DFT results

single water molecule incorporated molecularly or as two hydroxyl groups in amorphous InGaZnO₄ with a low density of 4.75 g cm⁻³
functional: DFT-r2SCAN
remark: a learned potential made the glass; not checked against measurements, and a related check on crystals missed
standard deviation over sites beside voids of the energy as two hydroxyls less that as the whole molecule: 0.22 eV

one added water molecule (whole or as two hydroxyls) in amorphous In-Ga-Zn oxide (In:Ga:Zn = 10:1:1)
functional: DFT-HSE06
remark: a learned potential made the glass; not checked against measurements, and a related check on crystals missed
standard deviation over sites beside voids of the energy as two hydroxyls less that as the whole molecule: 0.37 eV

interstitial H2O (molecular or as 2 OH) in a-In-Ga-Zn-O with In:Ga:Zn = 2:1:2
functional: DD-PBE0
remark: a learned potential made the glass; not checked against measurements, and a related check on crystals missed
standard deviation over sites beside voids of the energy as two hydroxyls less that as the whole molecule: 0.27 eV

one added water molecule (whole or as two hydroxyls) in amorphous In-Zn oxide (In:Zn = 1:3)
functional: DD-PBE0
remark: a learned potential made the glass; not checked against measurements, and a related check on crystals missed; the sites that gave a value needn't be typical
standard deviation over sites beside voids of the energy as two hydroxyls less that as the whole molecule: 0.24 eV

one added water molecule (whole or as two hydroxyls) in amorphous In-Ga oxide (In:Ga = 1:2)
functional: HSE06 (relaxed in HSE06)
remark: a learned potential made the glass; not checked against measurements, and a related check on crystals missed
standard deviation over sites beside voids of the energy as two hydroxyls less that as the whole molecule: 0.49 eV

one added water molecule (whole or as two hydroxyls) in amorphous In-Zn oxide (In:Zn = 1:5)
functional: DD-PBE0
remark: a learned potential made the glass; not checked against measurements, and a related check on crystals missed
standard deviation over sites beside voids of the energy as two hydroxyls less that as the whole molecule: 0.13 eV

interstitial H2O (molecular or as 2 OH) in a-In-Ga-Zn-O with In:Ga:Zn = 3:1:1
functional: DD-PBE0
remark: a learned potential made the glass; not checked against measurements, and a related check on crystals missed
standard deviation over sites beside voids of the energy as two hydroxyls less that as the whole molecule: 0.29 eV

interstitial H2O (molecular or as 2 OH) in a-In-Ga-Zn-O with In:Ga:Zn = 1:3:2
functional: DFT-HSE06
remark: a learned potential made the glass; not checked against measurements, and a related check on crystals missed
standard deviation over sites beside voids of the energy as two hydroxyls less that as the whole molecule: 0.42 eV

interstitial H2O (molecular or as 2 OH) in a-In-Ga-Zn-O with In:Ga:Zn = 4:1:1
functional: DFT-r2SCAN
remark: a learned potential made the glass; not checked against measurements, and a related check on crystals missed
standard deviation over sites beside voids of the energy as two hydroxyls less that as the whole molecule: 0.30 eV

one added water molecule (whole or as two hydroxyls) in amorphous In-Zn oxide (In:Zn = 5:1)
functional: DFT-r2SCAN
remark: a learned potential made the glass; not checked against measurements, and a related check on crystals missed
standard deviation over sites beside voids of the energy as two hydroxyls less that as the whole molecule: 0.41 eV

interstitial H2O (molecular or as 2 OH) in a-In-Ga-Zn-O with In:Ga:Zn = 1:2:1
functional: DFT-r2SCAN
remark: a learned potential made the glass; not checked against measurements, and a related check on crystals missed
standard deviation over sites beside voids of the energy as two hydroxyls less that as the whole molecule: 0.24 eV

interstitial H2O (molecular or as 2 OH) in a-In-Ga-Zn-O with In:Ga:Zn = 2:3:1
functional: DD-PBE0
remark: a learned potential made the glass; not checked against measurements, and a related check on crystals missed
standard deviation over sites beside voids of the energy as two hydroxyls less that as the whole molecule: 0.35 eV

one H2O molecule incorporated in a-In₂O₃ (intact or as two OH groups)
functional: HSE06 (relaxed in HSE06)
remark: a learned potential made the glass; not checked against measurements, and a related check on crystals missed
standard deviation over sites beside voids of the energy as two hydroxyls less that as the whole molecule: 0.30 eV

interstitial H2O (molecular or as 2 OH) in a-In-Ga-Zn-O with In:Ga:Zn = 3:2:1
functional: DD-PBE0
remark: a learned potential made the glass; not checked against measurements, and a related check on crystals missed
standard deviation over sites beside voids of the energy as two hydroxyls less that as the whole molecule: 0.38 eV